## silver cadmium indium sulfide (AgCdInS3) [Cm, no. 8]
an optimally tuned hybrid (PBE-based) results
tuned short-range exact-exchange admixture: 28.0 %
second central moment of the Wannier function used in the tuning procedure: 2.24 Å²

## epsilon-Ag2V4O11 [C2/m, no. 12]
an optimally tuned hybrid (PBE-based) results
tuned short-range exact-exchange admixture: 39.3 %
second central moment of the Wannier function used in the tuning procedure: 0.93 Å²

## copper cadmium gallium selenide (CuCd2GaSe4) [I-42m, no. 121]
an optimally tuned hybrid (PBE-based) results
tuned short-range exact-exchange admixture: 32.3 %
second central moment of the Wannier function used in the tuning procedure: 2.84 Å²

## yttrium scandium nitride (YScN2) [R-3m, no. 166]
an optimally tuned hybrid (PBE-based) results
tuned short-range exact-exchange admixture: 14.9 %
second central moment of the Wannier function used in the tuning procedure: 1.97 Å²

## cesium copper oxide (CsCuO) [Cmcm, no. 63]
an optimally tuned hybrid (PBE-based) results
tuned short-range exact-exchange admixture: 24.9 %
second central moment of the Wannier function used in the tuning procedure: 1.34 Å²

## scandium rhodium oxide (Sc3RhO6) [R-3, no. 148]
an optimally tuned hybrid (PBE-based) results
tuned short-range exact-exchange admixture: 19.2 %
second central moment of the Wannier function used in the tuning procedure: 2.92 Å²

## Ag2HgGeTeSe3 [P1]
an optimally tuned hybrid (PBE-based) results
tuned short-range exact-exchange admixture: 28.2 %
second central moment of the Wannier function used in the tuning procedure: 2.88 Å²

## ordered chalcopyrite ZnSnP2
an optimally tuned hybrid (PBE-based) results
tuned short-range exact-exchange admixture: 21.5 %
second central moment of the Wannier function used in the tuning procedure: 3.05 Å²

## Ag2MgGeO4 [I-4, no. 82]
an optimally tuned hybrid (PBE-based) results
tuned short-range exact-exchange admixture: 41.3 %
second central moment of the Wannier function used in the tuning procedure: 0.76 Å²

## Rb3GaO3 [C2/m]
an optimally tuned hybrid (PBE-based) results
tuned short-range exact-exchange admixture: 26.6 %
second central moment of the Wannier function used in the tuning procedure: 1.88 Å²

## potassium sodium copper oxide (KNa2CuO2) [I4mm, no. 107]
an optimally tuned hybrid (PBE-based) results
tuned short-range exact-exchange admixture: 26.3 %
second central moment of the Wannier function used in the tuning procedure: 2.51 Å²

## CsBC2F8 [P21/m, no. 11]
an optimally tuned hybrid (PBE-based) results
tuned short-range exact-exchange admixture: 53.3 %
second central moment of the Wannier function used in the tuning procedure: 3.51 Å²

## scandium tungsten nitride (ScWN3) [R3c, no. 161]
an optimally tuned hybrid (PBE-based) results
tuned short-range exact-exchange admixture: 12.9 %
second central moment of the Wannier function used in the tuning procedure: 1.97 Å²

## Cs2Te4O9 [I-42d, no. 122]
an optimally tuned hybrid (PBE-based) results
tuned short-range exact-exchange admixture: 24.2 %
second central moment of the Wannier function used in the tuning procedure: 1.00 Å²

## silver titanium oxide (Ag2Ti4O9) [C2/m, no. 12]
an optimally tuned hybrid (PBE-based) results
tuned short-range exact-exchange admixture: 41.6 %
second central moment of the Wannier function used in the tuning procedure: 0.75 Å²

## indium aluminum telluride (InAlTe3) [Cc, no. 9]
an optimally tuned hybrid (PBE-based) results
tuned short-range exact-exchange admixture: 33.5 %
second central moment of the Wannier function used in the tuning procedure: 3.07 Å²

## Y6MgSi2S14 [P3]
an optimally tuned hybrid (PBE-based) results
tuned short-range exact-exchange admixture: 28.3 %
second central moment of the Wannier function used in the tuning procedure: 2.49 Å²

## Ag2Ga2SeS3 [C2, no. 5]
an optimally tuned hybrid (PBE-based) results
tuned short-range exact-exchange admixture: 27.2 %
second central moment of the Wannier function used in the tuning procedure: 2.16 Å²

## magnesium zinc selenide (MgZn3Se4) [I-42m, no. 121]
an optimally tuned hybrid (PBE-based) results
tuned short-range exact-exchange admixture: 36.4 %
second central moment of the Wannier function used in the tuning procedure: 2.72 Å²